| formula | case | method | remark | initial-state part of the N 1s shift (relative to N bonded to 2 C in gaseous pyridine) [eV] |
|---|---|---|---|---|
| pristine AlN (101̄0) facet | N atom (bonded to 2 C, and to Al of the surface) of intact adsorbed pyridine, at a coverage of 1.08/nm² | r²SCAN ΔSCF on r²SCAN+rVV10 geometries | not checked against measurements | 2.49 |